DFT results

Crystal & Symmetry & System & Method & Surface energy [J/m2] \\
\hline
PdS₂O₇ & P4̄n2, #118 & (221) face & r²SCAN+rVV10 & 0.39 \\